Calculated properties

OFR2 run on Ba1 Cu2 Ge2 Sc1 (P-3m1) (remark: doubtful: it includes the strain energy of another functional's geometry) finished: formation enthalpy = -0.59 eV per atom
r2SCAN+SOC run on Al1 In2 Lu1 S4 Se2 (P1) finished: formation enthalpy = -1.17 eV per atom
DFT-PBEsol run on C4 Hf1 Si1 Ti2 (P3m1) finished: formation enthalpy = -0.16 eV per atom
PET-MAD-S 1.6 (machine-learned potential) run on Ir1 Nb1 Zn1 (P-6m2) finished: formation enthalpy = -0.45 eV per atom
DFT-r2SCAN run on C3 Ti5 V1 (P31m) finished: formation enthalpy = -0.70 eV per atom
vdW-DF3-opt1 run on As1 Mg2 P1 Sr1 (P3m1) finished: formation enthalpy = -1.03 eV per atom
RPA@r2SCAN run on H1 Mg1 N1 Sr1 (R3m) finished: formation enthalpy = -0.58 eV per atom
SevenNet-l3i5 (machine-learned potential) run on MgScZr2 (Pmm2) finished: formation enthalpy = 0.03 eV per atom
DFT-HSE06 run on BiNbO4 (C2/c) finished: formation enthalpy = -2.12 eV per atom
PBEsol+D3(BJ) run on Ag3 Ca2 Ga1 (Cm) (remark: doubtful: it includes the strain energy of another functional's geometry) finished: formation enthalpy = -0.32 eV per atom
DFT-HSE06 run on Ga3 Rh2 Y1 (P6/mmm) (remark: doubtful: it includes the strain energy of another functional's geometry) finished: formation enthalpy = -0.91 eV per atom
revTPSS run on As1 C2 S1 Zr4 (P-6m2) finished: formation enthalpy = -1.34 eV per atom
DFT-PBEsol run on Cu1 Na1 Se1 (P-6m2) finished: formation enthalpy = -0.57 eV per atom
optB86b-vdW run on BiSbSeTe2 (P2/m) finished: formation enthalpy = -0.25 eV per atom
r2SCAN+D3(BJ) run on Ga3 In3 S2 Se1 Te3 (P1) finished: formation enthalpy = -0.52 eV per atom
DFT-r2SCAN run on SrInGa (P3m1) (remark: doubtful: it relaxed to a cell whose proportions differ from the given one's by over 8%) finished: formation enthalpy = -0.55 eV per atom